Simulation summary

DFT-PBEsol gives hexagonal Au₂Cu₃In in P6̄2m a lowest Γ-point phonon frequency excluding acoustic modes (imaginary reported as negative) of 78.69 cm-1.

DFT (r2SCAN) predicts that rhombohedral MgCd₃S₄ in R3m has a lowest Γ-point phonon frequency excluding acoustic modes (imaginary reported as negative) of 34.44 cm-1, an orientationally averaged electronic relative permittivity ε_r,∞ of 4.985 and a static refractive index n(0) averaged over directions of 2.233.

EAM (force field) predicts that hexagonal ZrAuCu in P6̄m2 has a lowest Γ-point phonon frequency excluding acoustic modes (imaginary reported as negative) of -38.27 cm-1.

DFT (r2SCAN) predicts that pucherite (BVO) has a lowest Γ-point phonon frequency excluding acoustic modes (imaginary reported as negative) of 18.71 cm-1, an orientationally averaged electronic relative permittivity ε_r,∞ of 5.639 and a static refractive index n(0) averaged over directions of 2.375. Measurements on it find a refractive index of 2.5 (pucherite, at 589 nm, middle principal value).

DFT (r2SCAN) predicts that CrB-type niobium monoboride has a lowest Γ-point phonon frequency excluding acoustic modes (imaginary reported as negative) of 221.0 cm-1.

rVV10 predicts that hexagonal titanium diselenide in P6₃mc has a lowest Γ-point phonon frequency excluding acoustic modes (imaginary reported as negative) of 20.84 cm-1.

DFT-PBEsol predicts that tetragonal Ta₃In in P4/mmm has a lowest Γ-point phonon frequency excluding acoustic modes (imaginary reported as negative) of 110.4 cm-1, a ρ_ph(300 K) in the ab plane of 22.25 uOhm cm, a phonon-limited resistivity along the c axis at 300 K of 42.82 uOhm cm, an EPC constant λ of 0.303 and an electron mean free path at 300 K of 6.548 nm.

DFT-PBEsol gives rhombohedral AgRhSe₂ in R3̄m a lowest Γ-point phonon frequency excluding acoustic modes (imaginary reported as negative) of 51.55 cm-1, a R(589 nm) of 54.91 %, a real part of the complex refractive index at 589 nm of 3.362, a 589 nm extinction coefficient of 3.286, a real part of the complex refractive index at 193 nm of 1.461 and a 193 nm extinction coefficient of 1.633.

DFT-PBEsol gives tetragonal NaLi₂BrI₂ in I4/mmm (pressure: 1 GPa) a lowest Γ-point phonon frequency excluding acoustic modes (imaginary reported as negative) of 45.31 cm-1, an orientationally averaged electronic relative permittivity ε_r,∞ of 3.913, a static refractive index n(0) averaged over directions of 1.978 and a birefringence Δn (n_e − n_o) of -0.023.

hybrid DFT (HSE06) gives cubic Ta₂CrCo in Fm3̄m a lowest Γ-point phonon frequency excluding acoustic modes (imaginary reported as negative) of 153.7 cm-1.

MACE-MPA-0 (machine-learned potential) predicts that tetragonal Ta₂NbVN₄ in P4mm (remark: not the ground state) has a lowest Γ-point phonon frequency excluding acoustic modes (imaginary reported as negative) of 73.84 cm-1.

DFT (LDA) predicts that trigonal Ca₂PH in P3̄m1 has a lowest Γ-point phonon frequency excluding acoustic modes (imaginary reported as negative) of -411.2 cm-1.

HSE06+D3(BJ) predicts that tetragonal Nb₃Te₂ in I4/mmm (+1% (001) biaxial strain) has a lowest Γ-point phonon frequency excluding acoustic modes (imaginary reported as negative) of 54.88 cm-1.

r2SCAN+D3(BJ) gives orthorhombic oxygen in Cmme a lowest Γ-point phonon frequency excluding acoustic modes (imaginary reported as negative) of 87.13 cm-1.

DFT (r2SCAN) gives TiRuTe in F-43m (on the lattice of TiFeTe) a lowest Γ-point phonon frequency excluding acoustic modes (imaginary reported as negative) of 259.0 cm-1, an orientationally averaged electronic relative permittivity ε_r,∞ of 16.27, a static refractive index n(0) averaged over directions of 4.034 and a birefringence Δn (n_e − n_o) of 0.000.

MACE-MPA-0 (machine-learned potential) predicts that orthorhombic La₂NiCu in Amm2 has a lowest Γ-point phonon frequency excluding acoustic modes (imaginary reported as negative) of 66.90 cm-1.